DFT results

HSE06 run on zinc blende ZnTe, germanium dopant on a zinc site (GeZn), neutral (remark: from a small supercell, whose images affect the defect strongly) finished: diagonal element of the isotropic on-site force-constant matrix of Ge = 6.2 eV/Å²
PBEsol run on monoclinic zirconia [P2_1/c, No. 14], germanium dopant on a zirconium site (GeZr), neutral finished: on-site force constant of Ge along the softest direction = 14.9 eV/Å², intermediate principal value of the onsite force-constant tensor Φii of the germanium atom = 19.2 eV/Å², largest eigenvalue of the on-site force-constant matrix of Ge = 23.0 eV/Å²